K14AgBiO4(PO4)4 (P1), (120) surface
functional: r2SCAN
remark: may be polar
γ$_{surf}$: 0.36 J/m²

Cs$_2$RuO$_4$ (Pnma, orthorhombic)
functional: HSE06
calculated minimum direct energy gap: 2.70 eV

Sr$_2$LaScO$_5$ (C2/c, monoclinic)
functional: r2SCAN
atomic volume: 15.5 Å^3/atom

Sn2V3S6 (R-3)
functional: r2SCAN
K$_0$: 57 GPa

CdOI$_2$ (Pc, monoclinic)
functional: r2SCAN+rVV10
magnetic moment per atom: 0.00 μB/atom

Mn$_3$Ti$_2$TcO$_9$ (P3c1, trigonal)
functional: r2SCAN+U
site magnetic moment (max.): 4.17 μ_B
net magnetization: 0.00 T
energy of the lowest non-ferromagnetic order relative to the ferromagnetic state: -76 meV per magnetic atom

Y$_3$NiBS$_7$ (P6$_3$, hexagonal), double counting: following, bands: pbesol, kelvin: 600
functional: PBEsol+DMFT at 600 K, paramagnetic
paramagnetic DFT+DMFT gap: 2.1 eV
max. long-lived local moment m$_z$ (DMFT, PM phase): 1.70 μ_B
maximum root-mean-square z component of the instantaneous local moment in DMFT: 1.80 μ_B

Gd$_2$Cr$_2$O$_7$ (I4$_1$/a, tetragonal)
functional: r2SCAN+U
ρ: 6.98 g cm⁻³
energy relative to the most stable decomposition products: 58 meV/atom

CdSe (I432)
functional: r2SCAN+rVV10
magnetic moment per atom: 0.00 μB/atom

InTi$_2$S$_4$ (Fd$\bar{3}$m, cubic)
functional: r2SCAN
site magnetic moment (max.): 0.99 μ_B
net magnetization: 0.00 T
Fermi-level spin polarization magnitude: 0.00 %
energy of the lowest non-ferromagnetic order relative to the ferromagnetic state: -13 meV per magnetic atom

YCu$_5$O$_4$ (P2/c, monoclinic)
functional: r2SCAN
atomic volume: 13.5 Å^3/atom

Mn$_2$O(PO$_4$) (C2/c, monoclinic)
functional: r2SCAN+U
ρ: 3.97 g cm⁻³
energy relative to the most stable decomposition products: 21 meV/atom